Calculated properties

formula  system  theory  result
gaseous BBr3(OMe2)⁻  doublet, in loosely held pieces, anion of: tribromo(dimethyl ether)boron  ωB97X-D3(BJ)  Hirshfeld charge on B 0.07 e; least positive bromine partial atomic charge (Hirshfeld) -0.27 e; most positive Hirshfeld charge on a single Br atom -0.25 e; net Hirshfeld spin population at the B site 0.00; spin population (Hirshfeld) of each bromine atom 0.00
bare Ru(0001) slab  inhibitor layer of C6H6 (bound by C6H6 → C6H6*), supercell area 1.57 nm², surface density 0.6 molecules per nm²  r2SCAN+rVV10  van der Waals footprint of the molecules as a fraction of the surface area 0.22; largest gap diameter 8.2 Å; mean molecular height above the surface, measured to the topmost atom 2.6 Å